{"compound": "ordered BaPd2P0.5As1.5", "space_group": "P4mm", "system": "biaxial ε∥ = +1%, (110) plane", "method": "GGA-PBE", "mean in-plane stress σ∥ (positive = tensile) [GPa]": 0.574}
{"compound": "ordered In0.5Al0.5N", "space_group": "R-3m", "method": "GGA-PBE", "lowest optical-branch frequency at the BZ center (negative for an imaginary mode) [cm⁻¹]": 176.5, "average high-frequency dielectric constant": 7.579}
{"compound": "K2CaC2O6", "space_group": "R-3m", "system": "+4.5% uniaxial strain along [1-100]", "method": "HSE06@PBE", "calculated E_gap [eV]": 6.48}
{"compound": "silver sodium nitride (AgNa2N)", "space_group": "P4/mmm", "method": "SevenNet-0 (machine-learned potential)", "enthalpy of formation [eV/atom]": 0.20}